Crystal & Symmetry & System & Functional & Remark & Result \\
\hline
monoclinic IGZO & P2/m & O vacancy defect (Vac_O), Ga and Zn ordered in rows, charge 0, on the O site with 2 Ga at 1.88 to 2.15 Å and 2 Zn at 1.97 Å, atom: Zn with 4 O at 2.01 to 2.28 Å, 1.7 Å from the defect & r²SCAN & the vacancy's electrons may be shared out unevenly & net Bader charge on Zn in the ground state 1.02 e; Δq_Bader(Zn) relative to the pristine bulk -0.31 e \\
wurtzite zinc oxide & P63mc & Zn–S defect pair (Zn_i–S_O), charge +2 & r²SCAN & - & net atomic charge from Bader analysis for one Zn atom 1.2 Å from the center of the defect 1.17 e; average net Bader charge of 2 zinc atoms at a distance of 2.1 Å from the defect centre 1.17 e; average net Bader charge of 2 oxygen atoms at a distance of 2.4 Å from the defect centre -1.28 e; average net Bader charge of 2 oxygen atoms at a distance of 2.6 Å from the defect centre -1.27 e; net atomic charge from Bader analysis for one Zn atom 2.7 Å from the center of the defect 1.26 e; average net Bader charge of 2 zinc atoms at a distance of 3.0 Å from the defect centre 1.23 e \\